Simulation summary

At the DLPNO-CCSD(T)/CBS//B3LYP-D4 plus ωB97M-V/SMD solvation level, Si–Si bond cleavage in the silicon cluster model Si(OH)3-SiH3 by HF with HCl in aqueous solution (3 further explicit waters, etchant at 1 mol/L, its parts already together, associative path) (remark: this method missed its lab check) shows a largest free energy barrier at 25 °C measured from the reactants or any preceding minimum of 93.9 kJ mol⁻¹ and a log10 k (Eyring, per bond, k in s⁻¹, 25 °C, 1 M preassociated etchant) of -3.7.
At the PBE0-D3(BJ)/SMD//B3LYP-D4 level, the aqueous cleavage of the B-O bond of B(OH)2-OPO(OH)2 (a cluster model of borophosphosilicate glass) by acid hydrolysis with H3O⁺ (3 further explicit waters, etchant at 1 mol/L, an alternative to the lowest path found, associative path) (remark: this method missed its lab check; probably too high, as the hydronium must stay beside the bond) shows a largest free energy barrier at 25 °C measured from the reactants or any preceding minimum of 42.1 kJ mol⁻¹.
According to PBE0-D3(BJ)/SMD//B3LYP-D4, the reaction of HCl with GeH2(SiH3)–SiH3 (model compound for SiGe) that cleaves the Ge–Si linkage in aqueous solution (3 further explicit waters, etchant at 1 mol/L, its parts already together, direct path with no adduct) (remark: this method missed its lab check; ωB97M-V's barriers for Ge and SiGe are far above those from measured etch rates) has a largest free energy barrier at 25 °C measured from the reactants or any preceding minimum of 151.7 kJ mol⁻¹ and a log10 k (Eyring, per bond, k in s⁻¹, 25 °C, 1 M preassociated etchant) of -13.8.
According to LC-ωPBE-D3(BJ)/SMD//B3LYP-D4, the aqueous reaction of water with the SiO2 model cluster Si(OH)3-OSi(OH)3 that breaks the Si–O bond (4 further explicit waters, in pure water, associative path) (remark: this method missed its lab check) has a largest free energy barrier at 25 °C measured from the reactants or any preceding minimum of 78.5 kJ mol⁻¹ and a per-bond log10 TST rate (rate in s⁻¹) in water alone at T = 25 °C of -1.0.
At the ωB97M-V/C-PCM//B3LYP-D4 level, the aqueous etch step in which water, assisted by NH3, cleaves the Si-Si bond of the Si cluster model Si(SiH3)F2-SiH3 (3 further explicit waters, etchant at 1 mol/L, an alternative to the lowest path found, associative path) (remark: this method missed its lab check) shows a largest free energy barrier at 25 °C measured from the reactants or any preceding minimum of 42.7 kJ mol⁻¹.
At the ωB97M-V/SMD//B3LYP-D4 level, the aqueous cleavage of the Ge-O bond of GeH(GeH3)2-OH (a cluster model of germanium) by HF with H3O⁺ (3 further explicit waters, etchant at 1 mol/L, its parts already together, associative path) (remark: this method missed its lab check; rough, as its top isn't a saddle) shows a largest free energy barrier at 25 °C measured from the reactants or any preceding minimum of 10.1 kJ mol⁻¹ and a log10 k (Eyring, per bond, k in s⁻¹, 25 °C, 1 M preassociated etchant) of 11.0.
According to r²SCAN-D4/SMD//B3LYP-D4, the aqueous-phase reaction of the OH⁻ anion with the cyclic silicon nitride cluster Si(OH)2NH(SiH2NH)2 that breaks the Si–N bond of Si(OH)2-NH (3 further explicit waters, etchant at 1 mol/L, an alternative to the lowest path found, associative path) (remark: this method missed its lab check; ωB97M-V's Si-N barriers are far below those from measured etch rates) has a largest free energy barrier at 25 °C measured from the reactants or any preceding minimum of 49.4 kJ mol⁻¹.
According to ωB97M-V/SMD//B3LYP-D4, the reaction of H3O⁺(aq) with the low-k SiOCH model cluster Si(OH)2F-CH3 that hydrolyzes the Si–C bond (3 further explicit waters, etchant at 1 mol/L, associative path) (remark: this method missed its lab check; probably too high, as the hydronium must stay beside the bond) has a largest free energy barrier at 25 °C measured from the reactants or any preceding minimum of 192.9 kJ mol⁻¹, a base-10 logarithm of the per-bond Eyring rate in s⁻¹ at 25 °C and an etchant concentration of 1 mol L⁻¹ of -21.0 and a per-bond log_10(k_TST/L mol⁻¹ s⁻¹) at 25 °C in the dilute limit of -21.0.
At the PBE0-D3(BJ)/SMD//B3LYP-D4 level, the wet-etch step in which aqueous F⁻ breaks the Si-O bond of the SiO2 cluster model Si(OH)3-OSi(OH)3 (3 further explicit waters, etchant at 1 mol/L, associative path) (remark: this method missed its lab check) shows a largest free energy barrier at 25 °C measured from the reactants or any preceding minimum of 62.9 kJ mol⁻¹ and a base-10 logarithm of the per-bond Eyring rate in s⁻¹ at 25 °C and an etchant concentration of 1 mol L⁻¹ of 1.8.
At the r²SCAN-D4/SMD//B3LYP-D4 level, the aqueous cleavage of the Si-O bond of Si(OH)3-OB(OH)2 (a cluster model of borosilicate glass) by water (3 further explicit waters, in pure water, associative path) (remark: this method missed its lab check) shows a largest free energy barrier at 25 °C measured from the reactants or any preceding minimum of 64.6 kJ mol⁻¹ and a per-bond log10 TST rate (rate in s⁻¹) in water alone at T = 25 °C of 1.5.
At the LC-ωPBE-D3(BJ)/SMD//B3LYP-D4 level, the aqueous Si(OH)3-CH2SiH3 + HF reaction (Si-C cleavage, SiC or SiCO cluster model) (1 further explicit water, etchant at 1 mol/L, dissociative path) (remark: this method missed its lab check) shows a largest free energy barrier at 25 °C measured from the reactants or any preceding minimum of 164.7 kJ mol⁻¹ and a base-10 logarithm of the per-bond Eyring rate in s⁻¹ at 25 °C and an etchant concentration of 1 mol L⁻¹ of -16.1.
According to r²SCAN-D4/SMD//B3LYP-D4, the aqueous oxidation of the Si-Ge bond of SiH2(OH)-GeH3 (a cluster model of SiGe) by peracetic acid (3 further explicit waters, etchant at 1 mol/L, multistep oxidation) (remark: this method missed its lab check; ωB97M-V's barriers for Ge and SiGe are far above those from measured etch rates) has a largest free energy barrier at 25 °C measured from the reactants or any preceding minimum of 57.3 kJ mol⁻¹ and a base-10 logarithm of the per-bond Eyring rate in s⁻¹ at 25 °C and an etchant concentration of 1 mol L⁻¹ of 2.8.